{"compound": "amorphous InGaZnO4 with a low mass density of 5.53 g cm⁻³", "system": "O atom (bonded to 1 In and 3 Zn; 3.57 Å from the defect) at an O vacancy (charge +2; the missing O was bonded to 3 Ga and 1 Zn; nearest metals Ga at 2.1 Å, Zn at 2.3 Å, Ga at 2.4 Å, Ga at 2.4 Å and Ga at 3.1 Å)", "method": "DFT-r2SCAN", "remark": "such values missed their lab check; a learned potential made the glass", "NQCC C_Q for ¹⁷O [MHz]": -2.10, "η (EFG)": 0.18}